When Sc<sub>2</sub>CF<sub>2</sub> (#166) (+2.25% biaxial strain in the (0001) plane, other dimensions held) is calculated with rVV10, the computed band gap is 1.08 eV.
We ran DFT (r2SCAN) on Zn<sub>5</sub>MgS<sub>3</sub>Se<sub>3</sub> (#156) (remark: without LO-TO splitting) and found that its top optical phonon is 385 cm-1.